Computed values

Crystal; Space group; Theory; Density of states within about 0.2 eV of the Fermi level [states/eV per atom]
ordered Hf0.5Zr0.5C; P4/mmm; PBE; 0.143